{"compound": "tetragonal scheelite BiVO4", "space_group": "I41/a", "system": "(001) surface, 11.6 Å film", "method": "PBEsol", "electron affinity (EA) [eV]": 5.09}